formula  symmetry  case  theory  remark  result
gaseous WCl4(OiPr)2  -  name: tetrachlorodiisopropoxotungsten  PBE0-D3(BJ)//ωB97X-D3(BJ)  not checked against measurements  vertical ionisation energy (VIE) 9.84 eV; EA (vertical) 2.99 eV; AEA 3.25 eV; anion vertical detachment energy 3.44 eV
interstitial O near the interface of monoclinic HfO2(001) on amorphous SiO2  -  2.1 Å into the monoclinic HfO2 from interface 1, bonded to 1 O at charge +2, bonded to 1 Hf + 2 Si at charge -2  TASK  one site in one model; shallow levels aren't counted; includes a wider rearrangement of the stack; the defect moves or rebonds away from this site; its depth differs with its charge  lowest-formation-energy charge state at the VBM of monoclinic HfO2 2 e; q_stable (E_F at CBM of m-HfO2) -2 e
interstitial B in the Rh(110) subsurface  -  1.6 B atoms/nm², most stable site 2.15 to 4.3 Å deep  BEEF-vdW on rescaled rev-vdW-DF2 geometries  the same calculation in rev-vdW-DF2 missed its lab check on pure metals  absorption energy of B relative to BH3(g) − 3/2 H2(g) (negative = exothermic) -1.04 eV; energy referenced to boron adsorbed on the surface 0.50 eV
α-Al2O3  R-3c, No. 167  chromium replacing aluminum (CrAl), charge +1, spin 1, about C1 symmetry, nucleus: Al with 6 O at 1.83 to 2.01 Å, 2.83 Å from the atom with the most spin, mean of 2 alike  r²SCAN on HSE06 geometries  the sign means little, as η is near 1  aluminum-27 nuclear quadrupole coupling eQV_zz/h -2.11 MHz
GaN  -  complex formed by boron replacing gallium and lithium replacing gallium (BGa–LiGa), net spin 1 μB at charge +1 and 0 μB at charge 0, in a metastable form at charge 0  r²SCAN + one-dimensional multiphonon theory with HSE06 coupling  the same atoms are lower as another defect; the spin is unsure; the carrier changes its orbital on the way; other routes probably dominate; such values missed their lab check badly, and real capture can be far faster  electron-capture cross section of the +1 charge state at 300 K, direct multiphonon process 1.7e-16 cm²
GaAs(111)B-2×2 free of foreign adsorbates  -  reaction AsH2C(CH3)3(g) → AsHC(CH3)3* + H* (dissociative adsorption) at two atoms of one trimer (bare As and bare As), 1.66 nm² cell  r²SCAN+rVV10  -  length of the newly formed As-As bond in the product 2.45 Å; H-As internuclear distance across the new bond in the optimized product structure 1.53 Å
the gas-phase protolysis Ta(CH3)(OH)2Cl2 + H2O → Ta(OH)3Cl2 + CH4  -  -  ωB97X-D3(BJ)  -  entropy of activation at 298 K and 1 bar (singlet pathway, from separated reactants) -155.4 J/(mol K); ZPE contribution to ΔH‡ relative to the separated reactants on the singlet surface 0.1 kJ mol⁻¹
wurtzite ZnO  P63mc  Sn on Zn's site next to a vacancy of Zn, in its lowest form at each charge  DFT-HSE06  not checked against measurements  formation enthalpy change ΔH_f of the defect (q = +2, E_F = E_VBM) at -1.5% hydrostatic volumetric strain 135 meV; formation enthalpy change ΔH_f of the defect (q = +2, E_F = E_VBM) at +1.5% hydrostatic volumetric strain -186 meV; formation energy at -2% (001) biaxial strain relative to the unstrained crystal, charge state +2, Fermi level at the valence band maximum 341 meV; formation energy at +2% (001) biaxial strain relative to the unstrained crystal, charge state +2, Fermi level at the valence band maximum -569 meV; change in defect formation energy at -1% strain under uniaxial stress along [100] for charge state +2, most favorable orientation, Fermi level at the VBM 88 meV; change in defect formation energy at +1% strain under uniaxial stress along [100] for charge state +2, most favorable orientation, Fermi level at the VBM -39 meV
amorphous In-Ga oxide (In:Ga = 1:5)  -  O atom (bonded to 1 In and 2 Ga; 3.82 Å from the defect) at interstitial H (charge -1; as H on metal; nearest metals Ga at 1.6 Å, In at 2.3 Å, Ga at 3.0 Å, In at 3.1 Å and Ga at 3.2 Å)  HSE06 on r²SCAN geometries  such values missed their lab check; a learned potential made the glass; usually not the lowest form at this charge  ¹⁷O C_Q 3.54 MHz
H-covered 3C-SiC(001) 2×1 surface  -  reaction SiH4(g) + H* → SiH3* + H2(g) (exchange with a surface group; the molecule's Si atom gives one of its own H atoms to the leaving group, and takes the surface's) at a surface Si atom, 1.52 nm² cell  ωB97M-V//r²SCAN+rVV10  not checked against measurements  activation energy from the adsorbed state 2.50 eV; transition state energy with respect to the isolated reactants 2.28 eV; E_a,rev (from adsorbed products) 2.14 eV; maximum uphill energy along the full pathway through desorption, from any state to any later one 2.50 eV
thermal ALD of Ru on Ru(10-11) from Ru(trimethylenemethane)(CO)3, followed by O3  -  doses: 10 Pa for 2 s then 100 Pa for 10 s, with 5 s purges, tmm: trimethylenemethane  a mean-field microkinetic model on RPBE//rev-vdW-DF2 (worse than guessing on published processes)  this model missed its lab check; the model has no sink for the precursor's carbon, so any that stays limits growth; saturation is unsure, as dense layers rebuild the surface  minimum ALD-window substrate temperature (50–400 °C scanned) 125 °C
the reaction SiCl3I* → SiCl3* + I* on Si/Ti-terminated C54-TiSi2(131) (axes a < b < c)  -  -  harmonic transition-state theory on optB88-vdW//rev-vdW-DF2  the same calculation in rev-vdW-DF2 missed its lab check on barriers; it probably has a faster way to split  log10 of the reverse rate constant in s⁻¹ at 300 °C, per site at unit coverages 0.0; log10 of the probability of reaction per surface impingement from the gas at 300 °C 0.0
loss of one H atom from adsorbed CH3N(CH2)CH2 to the surface, forming CH3N(CH)CH2* and H*, on Al-terminated NiAl(100)  -  -  r²SCAN+rVV10//rev-vdW-DF2  not checked against measurements  energy change of the surface reaction, each species adsorbed on its own -0.01 eV
silicon nitride wet-etch step in which water, aided by HF, cleaves the Si-N bond of the model cluster Si(NHSiH3)3-NH2 in aqueous solution  -  3 further explicit waters, etchant at 1 mol/L, associative path  B3LYP-D4/C-PCM  this method missed its lab check; another of the molecules may react from a side branch more easily; ωB97M-V's Si-N barriers are far below those from measured etch rates  Gibbs free energy at 25 °C of the upper point relative to the lower point (points taken from the ωB97M-V barrier) 56.0 kJ mol⁻¹
SiH(CH3)3 adsorbed on Mo(110) with an I precoverage of 5.3 nm⁻²  -  1.12 nm² cell  rev-vdW-DF2  this method missed its lab check on clean surfaces; an adsorbed state may be short-lived; it may split as it lands  shift in adsorption energy vs. the clean surface (positive if weaker) 0.10 eV
beta-Ga2O3  -  complex formed by carbon replacing oxygen and hafnium replacing gallium (CO–HfGa), charge -1, on the Ga site with 6 O at 1.94 to 2.08 Å and the O site with 4 Ga at 1.87 to 2.08 Å, atom: Ga with 1 C at 1.92 Å and 5 O at 1.93 to 2.48 Å, 1.9 Å from the defect  HSE06 ΔSCF on r²SCAN geometries  such values missed their lab check, which had only other elements  ΔE_B(Ga 2p) relative to the same site in the perfect lattice -1.13 eV; Ga 2p core-level binding energy shift relative to the average over Ga sites in the perfect crystal -1.17 eV
the reaction SiH3Cl* → SiH2Cl* + H* on Co/Si-terminated CoSi(100) precovered with 4.3 PF3 per nm²  -  1.17 nm² cell  rev-vdW-DF2  -  stretched Si-H bond length in the TS geometry (bond breaking) 2.18 Å; magnitude of the imaginary frequency at the transition state in the rigid-slab approximation 356 cm-1; net charge on the adsorbate at the saddle point (Bader partitioning) 0.00 e; ΔZPE‡ (forward) -0.05 eV
•In≡P2O dangling bond with an added F, near the Al2O3/InP(001) interface with In termination  -  0.3 Å into the InP from interface 2, the lower cation-terminated (001) face of InP against Al2O3  DFT-r2SCAN  one site in one model; the defect moves or rebonds away from this site; the site was built around H, so may be tight; a lower structure may be missing; the passivant also bonds to other atoms; not checked against measurements  passivation reaction energy relative to F2 molecules, with the Fermi level at InP midgap (negative if exothermic) -4.06 eV; energy of passivation by HF with release of 1/2 H2 (exothermic if negative), Fermi level at mid-gap of InP -1.24 eV
a 5-atom Pd cluster on TiN(111), with a full layer of F in the places of the next N  -  lowest form found, unreacted with the surface  r²SCAN+rVV10  this method missed its lab check; rests on an intact structure that is metastable against reacting with the surface; this method wrongly makes the bulk metal magnetic; an idealized termination  energy per atom relative to the bulk metal 2.22 eV
reaction of RuOF4 with HCOOH to form RuO(HCOO)F3 and HF in the gas phase  -  -  CCSD(T)//ωB97X-D3(BJ) (ωB97X-V for some structures)  the same calculation in ωB97M-V missed its lab check on activation energies; its basis overbinds saddles with such heavy atoms, so the barrier is probably too low  enthalpy barrier at 298 K with respect to the free reactants on the singlet potential energy surface -30.3 kJ mol⁻¹
reaction Ir(acac)3* + H* → Ir(acac)2* + Hacac* on Ir(211) precovered with 5.5 H per nm²  -  1.82 nm² cell, Hacac: acetylacetone (enol), acac: acetylacetonate  harmonic transition-state theory on RPBE//rev-vdW-DF2  the barrier may be too high, as the path starts above the reactants' lowest state; the path may rise further; only an estimate, as no saddle converged; may be too fast, as any rise to the separated fragments isn't counted  log10 of the site-normalized forward rate constant in s⁻¹ at unit coverages, 200 °C -18.7; log10 of the site-normalized forward rate constant in s⁻¹ at unit coverages, 300 °C -13.5; log10 of the site-normalized forward rate constant in s⁻¹ at unit coverages, 400 °C -9.7
reaction Al(EtCp)(CH3)* → Al(EtCp)* + CH3* on Al/Ru-terminated RuAl(110)  -  -  harmonic transition-state theory on RPBE//rev-vdW-DF2  -  log10 of the reverse rate constant in s⁻¹ at 300 °C, per site at unit coverages 3.2
amorphous GaZnO_x (Ga/Zn = 1/1)  -  Ga atom (bonded to 4 O; 3.86 Å from the defect) at interstitial H (charge -1; as a hydroxyl; nearest metals Zn at 2.4 Å, Zn at 2.5 Å, Ga at 2.6 Å, Ga at 2.8 Å and Zn at 3.0 Å)  DFT-r2SCAN  not checked against measurements; a learned potential made the glass; metals trap two of the electrons; includes a lasting rearrangement of the glass; without the cell's charged background, about 0.2 eV higher per unit of positive charge; with the core hole its sign may differ  Ga 1s BE shift (initial state only) vs. mean Ga BE of the defect-free film -0.03 eV; initial-state ΔBE(Ga 1s) vs. the same atom without the defect -0.26 eV
TiSi  Pnma, No. 62  Sc impurity, rich limits set by the pure elements or spontaneous vacancies, ignoring other compounds  RPBE on r²SCAN geometries  the same calculation in r2SCAN missed its lab check  activation energy for Ti-vacancy-mediated diffusion at equilibrium under Ti-rich conditions, referenced to the most stable site 6.07 eV; equilibrium E_a for Ti-vacancy-assisted diffusion from the ground-state site, Si-rich 4.59 eV